Simulation summary

RPBE//r2SCAN+rVV10 run on HfF4(100) surface, reaction Hf* + F* + HCl(g) → HfCl* + HF(g) at a top Hf atom (originally bonded to 6 F), 1.52 nm² surface cell (remark: not checked against measurements) finished: reaction energy of the ligand's uptake = 0.35 eV
rev-vdW-DF2//r2SCAN+rVV10 run on bare anatase TiO2(101), reaction Ti* + Hacac(g) → Ti(acac)* + H* (on O) at a top Ti atom (originally bonded to 5 O), 1.55 nm² cell (remark: not checked against measurements) finished: reaction energy of the ligand's uptake = -1.19 eV
RPBE//r2SCAN+rVV10 run on fluorinated α-Al2O3(0001), with 10.2 F per nm², reaction Al* + F* + H2(g) → AlH* + HF(g) at a top Al atom (originally bonded to 3 F and 3 O), in a rebuilt form of the surface, 1.37 nm² cell (remark: not checked against measurements; a state may be metastable; the starting site has a lower form; the surface has many rebuilt forms, and lower ones may exist) finished: reaction energy of the ligand's uptake = 1.53 eV
RPBE//r2SCAN+rVV10 run on α-AlF3(11-20), reaction Al* + F* + Al(CH3)3(g) → Al(CH3)* + AlF(CH3)2(g) at a top Al atom (originally bonded to 5 F), 1.39 nm² cell (remark: not checked against measurements) finished: reaction energy of the ligand's uptake = -0.22 eV
HSE06-D3(BJ)//r2SCAN+rVV10 run on bare bixbyite In2O3(111) surface, reaction In* + Hhfac(g) → In(hfac)* + H* (on O) at a top In atom (originally bonded to 5 O), 1.78 nm² surface cell (remark: not checked against measurements; a state may be metastable) finished: reaction energy of the ligand's uptake = -2.17 eV
RPBE//r2SCAN+rVV10 run on CuCl2(001), reaction Cu(PMe3)* + PMe3(g) → Cu(PMe3)2* at a top Cu atom (originally bonded to 4 Cl), 1.67 nm² cell (remark: not checked against measurements; a lower magnetic state may exist; a state may be metastable; a structure isn't fully relaxed; another spin state is close in energy; includes a change of distant moments; its electronic state is in doubt) finished: reaction energy of the ligand's uptake = -0.51 eV
ωB97M-V//r2SCAN+rVV10 run on chlorinated m-HfO2(-111) with 9.2 Cl/nm², reaction Hf(CH3)* + Cl* + CH4(g) → Hf(CH3)2* + HCl(g) at a top Hf atom (originally bonded to 4 O and 3 Cl), 1.31 nm² surface cell (remark: not checked against measurements; includes the strain of a crowded layer; may include a rearrangement of the surface) finished: reaction energy of the ligand's uptake = 2.11 eV
HSE06-D3(BJ)//r2SCAN+rVV10 run on fluorinated β-Ga2O3 (010) surface with an F coverage of 11.6 nm⁻², reaction Ga(CH3COO)* + F* + CH3COOH(g) → Ga(CH3COO)2* + HF(g) at a top Ga atom (originally bonded to 3 F and 2 O), 1.37 nm² surface cell (remark: not checked against measurements; a state may be metastable; the surface is metastable, as it has a lower form) finished: reaction energy of the ligand's uptake = -0.68 eV
r2SCAN+rVV10 run on ZrF4(100) in the β phase, reaction Zr(acac)3* + F* + Hacac(g) → Zr(acac)4* + HF(g) at a top Zr atom (originally bonded to 6 F), 1.54 nm² surface cell (remark: not checked against measurements; a state may be metastable; crowded by its periodic images) finished: reaction energy of the ligand's uptake = 0.79 eV
HSE06-D3(BJ)//r2SCAN+rVV10 run on BaF2(111) surface, reaction Ba* + F* + Al(CH3)3(g) → Ba(CH3)* + AlF(CH3)2(g) at a top Ba atom (originally bonded to 7 F), 1.48 nm² surface cell (remark: not checked against measurements) finished: reaction energy of the ligand's uptake = 0.99 eV
ωB97M-V//r2SCAN+rVV10 run on ScF3(100) at its sixfold site, reaction Sc(CH3)* + F* + CH4(g) → Sc(CH3)2* + HF(g) at a top Sc atom (originally bonded to 6 F), 1.62 nm² cell (remark: not checked against measurements) finished: reaction energy of the ligand's uptake = 2.88 eV
ωB97M-V//r2SCAN+rVV10 run on fluorinated monoclinic ZrO2(-111), with 18.0 F per nm², reaction ZrI* + F* + HI(g) → ZrI2* + HF(g) at a top Zr atom (originally bonded to already come out onto the surface, 6.4 Å from its site, and has 6 F), in a rebuilt form of the surface, 1.33 nm² cell (remark: not checked against measurements; a state may be metastable; the surface has many rebuilt forms, and lower ones may exist; the surface is metastable, as it has a lower form) finished: reaction energy of the ligand's uptake = 0.41 eV